Computed values

1. hydrogen interstitial defect in amorphous In-Ga-Zn oxide of metal composition In:Ga:Zn = 2:2:1: HSE06 (remark: a learned potential made the glass; probably too shallow; leaves out levels buried in the valence band) SD over sites of the filled KS level of H, q = -1 0.30 eV
2. (001)-stacked superlattice of MgO and BeO, both in the sodium chloride structure, alternating 5 and 1 cation planes, zero stress, space group P21: DD-PBE0 on r²SCAN+rVV10 geometries (remark: not checked against measurements; functionals give different space groups) theoretical Eg 7.82 eV
3. Pd(PF3)(g) dissociating to Pd(g) and PF3(g): ωB97M-V//ωB97X-D3(BJ) (remark: not checked against measurements; unsure, as CCSD(T) disagrees) BDE(0 K) 1.70 eV
4. gas-phase dissociative electron attachment e⁻ + AlH2Et → AlHEt⁻ + H: B2GP-PLYP-D3(BJ)//ωB97X-D3(BJ) (remark: not checked against measurements) 0 K thermochemical limit for the reaction 2.63 eV
5. cubic BAs (F-43m), carbon on the arsenic site, q = -1, without phonon-carrier scattering: PBEsol (partly with r²SCAN force constants) + T-matrix and Boltzmann transport (remark: the same calculation in r2SCAN missed its lab check on dopants that give free carriers; from a small supercell, whose images affect the defect strongly) critical defect concentration for a 10% drop in κL at room temperature 8.9e+17 cm⁻³, critical defect concentration for a 50% drop in κL at room temperature 1e+19 cm⁻³
6. titanium boride TiB2 (P6/mmm), interstitial aluminum diffusion: r²SCAN net Bader charge of the Al atom in the transition state 1.89 e, Al magnetic moment at the saddle point 0.0 μ_B, saddle-point relaxation volume 18.2 Å^3, shortest Al-B interatomic distance at the saddle point 1.95 Å, shortest Al-Ti interatomic distance at the saddle point 2.10 Å
7. amorphous Si28B24N54C8H10 cell representing SiBCN with 8 at.% H, reaction Si-N + H2O → Si-OH + H-N of one molecule with one Si-N bond, one typical scissile bond (1.72 Å), attack at Si bearing 3 N and 1 C, leaving-group N attached to 1 B and 2 Si at 108° and 117° to the scissile bond: r²SCAN on r²SCAN+rVV10 geometries (remark: barely checked against measurements; the glass is a bond-switching model; other bonds change too; this glass's gap and easiest reactions may be those of defects; probably about 0.2 eV too low, to judge by coupled cluster on molecules; the attacked bond doesn't fully break) ΔE‡ (relative to the separated gas molecule and glass) 3.45 eV
8. a-InGaZnO4 at a low density of 4.75 g/cm³, O atom (bonded to 1 In, 1 Ga and 1 Zn; 2.72 Å from the defect) at interstitial H (charge -1; as a hydroxyl; nearest metals Ga at 2.4 Å, Zn at 2.6 Å, In at 2.8 Å, Zn at 3.3 Å and Zn at 3.4 Å): LAK on r²SCAN geometries (remark: such values missed their lab check; a learned potential made the glass; metals trap two of the electrons, and in HSE06 such forms are almost never as stable as charge +1; includes a lasting rearrangement of the glass) ¹⁷O quadrupole coupling C_Q (eQV_zz/h) 4.80 MHz
9. hydroxylated wurtzite ZnO(0001), with 5.6 bridging OH per nm², reaction O-H* + SnI4 → O-SnI3* + HI (first ligand exchange), 1.08 nm² cell: rev-vdW-DF2//r²SCAN+rVV10 (remark: r2SCAN+rVV10 missed its lab check on barriers; the polar slab has an unscreened field) activation barrier from an intermediate 2.10 eV, TS energy vs. separated reactants -0.82 eV, barrier for the back reaction out of an intermediate 0.86 eV, overall kinetic barrier for reaction and desorption (largest cumulative climb between any state and a later one) 2.15 eV
10. monoclinic P21/c HfO2, in-plane lattice fixed to the polar phase's (001) plane at -2% biaxial strain, most stable orientation of this phase: LDA (remark: not checked against measurements) pseudocubic lattice parameter, shortest axis 4.878 Å, length of the middle pseudocubic axis 5.079 Å, largest of the three pseudocubic cell lengths 5.292 Å
11. wurtzite AlN doped with 25% Sc on the cation sites, (0001) thin film under +2% biaxial strain, one quasirandom Al36Sc12N48 supercell, monodomain state: r²SCAN+rVV10 (remark: not checked against measurements) out-of-plane d33,f of a substrate-clamped film 14.42 pm/V
12. uncovered Cu(111) compared with a SiOCH surrogate, methylated amorphous SiO2 carrying 2.8 Si-bound CH3 and 1.4 OH per nm², initial uptake of RuO4 after the inhibitor pyridine (100 Pa; a layer with a one-molecule gap in each cell wherever it stays), at 10 Pa precursor: transition-state theory on rev-vdW-DF2//r²SCAN+rVV10 (no better than guessing on published processes) (remark: this method missed its lab check on sticking probabilities; first steps on ideal surfaces, not a film's selectivity; one patch of a glass that a learned potential made; the slab may have a lower form; this approach missed its lab check on selectivity; uptake on Cu(111) is rough; uptake on SiOCH may be too low) decadic logarithm of the uptake rate ratio r(Cu(111))/r(SiOCH) at 150 °C 13.8, decadic logarithm of the uptake rate ratio r(Cu(111))/r(SiOCH) at 250 °C 11.9, decadic logarithm of the uptake rate ratio r(Cu(111))/r(SiOCH) at 350 °C 10.6
13. bare, unpassivated (110) RuAl, surface Ru atom (bonded to 6 Al and 4 Ru, and to F of the adsorbate; level with the adsorbate-free surface's top heavy atom; one of 3 alike) beside reacted SF4 (split into FS (on Ru), F (on Al) and 2 × F (on Al and Ru)), surface coverage 1.00 nm⁻²: r²SCAN on r²SCAN+rVV10 geometries (remark: other products may be lower) ground-state Bader charge of Ru -1.51 e, Q_Bader of Ru (final state, incl. core-hole charge) -1.39 e, peak-to-peak variation of the initial-state ruthenium 3d5/2 shift among like atoms 0.05 eV
14. HF adsorbed on fluorinated α-Al2O3(1-102), with 8.2 terminal F and 8.2 bridging F per nm², coverage 0.82 per nm², intact: ωB97M-V//r²SCAN+rVV10 (remark: not checked against measurements; partly dissociated, with a bond stretched by over 18%; the surface is metastable, as it has a lower form; a bond of the surface opens) adsorption energy E_ads (negative = exothermic) -1.37 eV
15. CHCHC(C)O/Ru(10-15): rev-vdW-DF2 (remark: this method missed its lab check) formation energy (gas-phase references: CH4, H2O, H2) 3.52 eV
16. zinc-blende AlP (F-43m), copper on the aluminum site, in the q = -2 charge state: HSE06 diagonal element of the isotropic on-site force-constant matrix of Cu 5.4 eV/Å²
17. amorphous indium gallium zinc oxide with an atomic ratio of In:Ga:Zn = 2:1:1, In atom (bonded to 5 O; to 4 O without the defect; 3.37 Å from the defect) at an O vacancy (charge +2; the missing O was bonded to 3 In and 1 Zn; nearest metals In at 2.4 Å, Zn at 2.5 Å, In at 2.6 Å, In at 2.6 Å and In at 3.4 Å): HSE06 on r²SCAN geometries (remark: such values missed their lab check, which had only other elements; a learned potential made the glass; the sign means little, as η is near 1) ¹¹⁵In quadrupolar coupling constant C_Q -331 MHz
18. appearance of Cl⁺ from gaseous IrCl2Br under electron impact (co-products: IrClBr + 2 e⁻): r²SCAN-D4//ωB97X-D3(BJ) (remark: not checked against measurements) 0 K thermochemical limit for the reaction 15.81 eV
19. hexagonal BN, carbon on the nitrogen site: r²SCAN+rVV10 with HSE06 band edges (remark: this method missed its lab check on levels) zero-phonon transition energy for electron capture by the q = 0 defect 2.96 eV, E_rel (e⁻ capture at q = 0) 0.35 eV, mean phonon energy of the q → q − 1 electron-capture transition with q = 0 163 meV, Huang–Rhys factor (lower bound) for electron capture in the 0 charge state 2.1, classical ΔEb for nonradiative electron capture at charge 0 4.86 eV, luminescence band width at room temperature for capture of an electron by the defect with charge 0 0.56 eV
20. m-ZrO2 (space group P21/c) with substitutional Al at 12.5% and Si at 6.25% of cation sites plus charge-compensating vacancies at 3.12% of O sites, zero external stress, random alloy modelled by one Zr26Al4Si2O62 SQS: LDA (remark: not checked against measurements) pseudocubic lattice parameter, shortest axis 5.045 Å, length of the middle pseudocubic axis 5.072 Å, largest of the three pseudocubic cell lengths 5.221 Å
21. atomic Cl adsorbed on Si/Ti-terminated C54-TiSi2(131) (axes a < b < c): detailed balance with unit sticking on optB88-vdW//rev-vdW-DF2 (remark: the same calculation in rev-vdW-DF2 missed its lab check on binding energies) log10 of the thermal desorption rate constant k_des in s⁻¹ at 200 °C -31.5, log10 of the thermal desorption rate constant k_des in s⁻¹ at 300 °C -23.6, log10 of the thermal desorption rate constant k_des in s⁻¹ at 400 °C -18.1
22. dissociative electron attachment to gas-phase TiHCl2 yielding TiHCl⁻ + Cl: ωB97M-V//ωB97X-D3(BJ) (remark: not checked against measurements; a ground state's spin is unsure) 0 K thermochemical limit for the reaction 3.67 eV
23. GaF + H channel of gas-phase GaHF dissociation: B2GP-PLYP-D3(BJ)//ωB97X-D3(BJ) (remark: not checked against measurements) BDE(0 K) 0.79 eV
24. wurtzite-structure AlN, (0001) film, equibiaxial strain 0% (tensile positive): r²SCAN+rVV10 average QTAIM atomic charge of Al 2.50 e, average QTAIM atomic charge of N -2.50 e